Simulation summary

r2SCAN predicts that RbBaP [F4̄3m, No. 216] has a calculated band gap of 1.3 eV.
HSE06 predicts that 33R-SiC [R3m] (+0.5% biaxial strain in the (11-20) plane) has a calculated band gap of 2.8 eV. In the lab, unstrained SiC (33R, R3m) shows a band gap of 3.0 eV (4.2 K).
rev-vdW-DF2 predicts that Ba₂SiSe₄ [P2₁/m, No. 11] has a calculated band gap of 2.3 eV.
HSE06 gives B₃PAsSb [Imm2, No. 44] (pressure: 6 GPa) a calculated band gap of 1.2 eV.
GW (G0W0@r2SCAN) gives BaMgC2N4 [P2/m] a calculated band gap of 4.5 eV.
r2SCAN predicts that TaAgCu2 [Fm-3m] has a calculated band gap of 0.0 eV.
HISS+SOC gives polonium(IV) oxide [Fm3̄m, No. 225] a calculated band gap of 2.1 eV.
DD-RSH-CAM gives YScGe₂O₇ [C2, No. 5] ((001) biaxial strain, ε = -1.6%) a calculated band gap of 8.0 eV.